bare (001) surface of C54-TiSi₂, N atom (bonded to 2 H, and to Si and Ti of the surface) of intact adsorbed NH2, surface coverage 0.64 nm⁻² | RPBE ΔSCF on r²SCAN+rVV10 geometries (remark: not checked against measurements; the thin slab distorts; the surface is metastable, as it has a lower form) | core-level N 1s binding-energy shift (relative to N bonded to 3 H in gaseous NH3, after adding the adsorbate-free surface's work function): -3.02 eV
α-quartz SiO₂(0001) with a geminal silanol density of 9.7 nm⁻², N atom (in C8H26N4Sn; bonded to H, 2 C and Sn; donating an H bond to O) of reacted Sn(NMe2)4 (turned into C8H26N4Sn (with H2 from the slab, on O)), surface coverage 0.70 nm⁻² | r²SCAN ΔSCF on r²SCAN+rVV10 geometries (remark: not checked against measurements; other products may be lower) | core-level N 1s binding-energy shift (relative to N bonded to 2 C and Sn in gaseous Sn(NMe2)4): 2.08 eV | initial-state part of the N 1s shift (relative to N bonded to 2 C and Sn in gaseous Sn(NMe2)4): 2.55 eV | final-state (screening) part of the N 1s shift (relative to N bonded to 2 C and Sn in gaseous Sn(NMe2)4): -0.47 eV